Calculated properties

Q: What does HISS give for a neutral Sr vacancy in Sr2Rh4BiSb3 in C222 (30-atom cell)?
A: The electronic density of states near the Fermi level (within about 0.4 eV) is 0.522 states/eV per atom.